Simulation summary

Calculations on the decomposition of surface-bound SiHCl$_3$ to surface-bound SiHCl$_2$ and Cl on Si-terminated PtSi(011) (b < a < c) bearing an F precoverage of 5.1 per nm² (surface cell area 1.58 nm²) with rev-vdW-DF2 (remark: this method missed its lab check on clean surfaces' barriers) yield an energy barrier for the surface reaction from the adsorbed initial state of 1.72 eV and a transition-state energy referenced to the vapour-phase reactant of 1.38 eV. With r²SCAN+rVV10, we obtain for antipolar orthorhombic (Pbca) Hf0.5Zr0.5O2 with Sr on 3.12% of the cation sites and compensating vacancies on 1.56% of the O sites (clamped to the polar phase's (111) plane at -1% biaxial strain, in its own lowest orientation, one quasi-random Zr16Hf15SrO63 cell) (remark: not checked against measurements) a smallest pseudocubic lattice constant of 5.011 Å, an intermediate axis length of the pseudocubic unit cell of 5.077 Å and a longest edge of the pseudocubic cell of 5.236 Å.